First-principles data

When a neutral missing Ag atom in AgNbO(SeO3)2 (space group Cmcm) (Ag-rich limit) is calculated with r2SCAN+rVV10, the unrelaxed formation energy is 1.37 eV and the change of net moment is 0.9 μB.

When a neutral missing Nb atom in Nb5N6 (space group P63/mcm) (4d (1/3, 2/3, z) with z = 0, Nb-rich chemical potentials) is calculated with r2SCAN, the unrelaxed formation energy is 3.65 eV and the change of net moment is 0.0 μB.

When a neutral missing Y atom in YWB4 (space group Pbam) (Y-rich limit) is calculated with r2SCAN, the unrelaxed formation energy is 6.03 eV.

When a neutral missing Se atom in 2H-WSe2 (space group P63/mmc) (Se-rich limit) is calculated with r2SCAN+rVV10, the unrelaxed formation energy is 3.44 eV and the change of net moment is 0.0 μB.

When a neutral Pd vacancy in Heusler Pd2HfAl (space group Fm-3m) (Pd-rich) is calculated with r2SCAN, the unrelaxed formation energy is 2.01 eV and the change of net moment is 0.0 μB.

When a neutral missing N atom in RbUO2(NO3)3 (space group R-3c) (N-rich limit) is calculated with r2SCAN, the unrelaxed formation energy is 7.23 eV and the change of net moment is 1 μB.

When a neutral Fe vacancy in FePd2Se2 (space group Ibam) (Fe-rich) is calculated with r2SCAN, the unrelaxed formation energy is 0.73 eV and the change of net moment is 1.9 μB.

When a neutral missing N atom in rock-salt TiN (N-rich limit) is calculated with r2SCAN, the unrelaxed formation energy is 3.25 eV and the change of net moment is 0.0 μB.

We ran r2SCAN on a neutral missing Sn atom in fluorite-type PtSn2 (Sn-rich limit) and found that its unrelaxed formation energy is 1.09 eV and its change of net moment is 0.0 μB.

When a neutral Cu vacancy in 2H-CuGaO2 (space group P63/mmc) (Cu-rich) is calculated with r2SCAN, the unrelaxed formation energy is 1.41 eV and the change of net moment is 1 μB.

When a neutral Mo vacancy in Mo3Pd2N (space group P4132) (Mo-rich) is calculated with r2SCAN, the unrelaxed formation energy is 2.59 eV and the change of net moment is 0.0 μB.

When a neutral missing S atom in Sc5AsS4 (space group Immm) (4j, frac. coords. 0.5 0 0.3, μ_S at the S-rich limit) is calculated with r2SCAN, the unrelaxed formation energy is 4.39 eV and the change of net moment is 0.0 μB.